DFT results

orthorhombic Nb6MoPd intermetallic [Fmmm, No. 69] by r2SCAN → electronic density of states near the Fermi level (within about 0.4 eV) 0.817 states/eV per atom